{"compound": "Sr4AuSb2", "space_group": "R-3m", "method": "r2SCAN+rVV10", "Sb-site Vzz [×10²¹ V/m²]": 0.33, "η of the EFG at Sb": 0.00, "magnitude of e²qQ/h at the Sb site [MHz]": 4.33, "highest pure quadrupole resonance frequency of antimony [MHz]": 1.30}
{"compound": "AgGaSiS4", "space_group": "I-4", "method": "r2SCAN meta-GGA", "mh* (ab plane) [m0]": 2.2, "hole effective mass along [001] [m0]": 2.8}
{"compound": "Cd2TeS", "space_group": "R3m", "method": "r2SCAN+rVV10", "occupation n_4d per Cd atom": 10, "normalized first moment of the occupied Cd 4d projected density of states about the VBM [eV]": -8.52, "occupation n_5s per Te atom": 1.9, "normalized first moment of the occupied Te 5s projected density of states about the VBM [eV]": -10.93, "occupation n_5p per Te atom": 5.1, "normalized first moment of the occupied Te 5p projected density of states about the VBM [eV]": -2.12}
{"compound": "Ca-In-Sn compound Ca2InSn3", "space_group": "Cmmm, #65", "method": "r2SCAN meta-GGA", "Ca-site Vzz [×10²¹ V/m²]": -0.45, "η of the EFG at Ca": 0.77, "magnitude of e²qQ/h at the Ca site [MHz]": 0.448, "highest pure quadrupole resonance frequency of calcium [MHz]": 0.090, "In-site Vzz [×10²¹ V/m²]": -9.87, "η of the EFG at In": 0.10}